First-principles data

## Sr2MgWO6 (No. 14)
r2SCAN results
Bader partial charge averaged over Sr sites: 1.64 e
Bader partial charge averaged over Mg sites: 1.76 e
Bader partial charge averaged over W sites: 3.13 e
Bader partial charge averaged over O sites: -1.36 e

## tetragonal KCuF3 (No. 140)
r²SCAN+U results
Bader partial charge averaged over K sites: 0.90 e
Bader partial charge averaged over Cu sites: 1.43 e
Bader partial charge averaged over F sites: -0.78 e

## CaZn (No. 62)
r2SCAN results
Bader partial charge averaged over Ca sites: 1.31 e
Bader partial charge averaged over Zn sites: -1.31 e

## Sc2TaFe (No. 99)
r2SCAN results
Bader partial charge averaged over Sc sites: 1.05 e
Bader partial charge averaged over Ta sites: -0.57 e
Bader partial charge averaged over Fe sites: -1.52 e

## BiMg30MnO32 (No. 123)
r²SCAN+U results
Bader partial charge averaged over Bi sites: 1.24 e
Bader partial charge averaged over Mg sites: 1.74 e
Bader partial charge averaged over Mn sites: 1.46 e
Bader partial charge averaged over O sites: -1.72 e

## C4H10N14O3 (No. 2)
r²SCAN+rVV10 results
Bader partial charge averaged over C sites: 0.82 e
Bader partial charge averaged over H sites: 0.49 e
Bader partial charge averaged over O sites: -0.55 e
Bader partial charge averaged over N sites: -0.47 e

## Y2Pt3Sn5 (Ibam)
r2SCAN results
Bader partial charge averaged over Y sites: 1.70 e
Bader partial charge averaged over Pt sites: -1.44 e
Bader partial charge averaged over Sn sites: 0.18 e

## BaP3 (No. 12)
r2SCAN results
Bader partial charge averaged over Ba sites: 1.37 e
Bader partial charge averaged over P sites: -0.46 e

## V5S6 (P-31c)
r2SCAN results
Bader partial charge averaged over V sites: 1.41 e
Bader partial charge averaged over S sites: -1.17 e

## AgTiVO5 (No. 15)
r2SCAN results
Bader partial charge averaged over Ag sites: 0.77 e
Bader partial charge averaged over Ti sites: 2.39 e
Bader partial charge averaged over V sites: 2.28 e
Bader partial charge averaged over O sites: -1.09 e

## Sr5Ga2As6 (No. 55)
r²SCAN+rVV10 results
Bader partial charge averaged over Sr sites: 1.41 e
Bader partial charge averaged over Ga sites: 0.50 e
Bader partial charge averaged over As sites: -1.34 e

## Nb2MoRu (No. 123)
r2SCAN results
Bader partial charge averaged over Nb sites: 0.89 e
Bader partial charge averaged over Mo sites: -0.58 e
Bader partial charge averaged over Ru sites: -1.20 e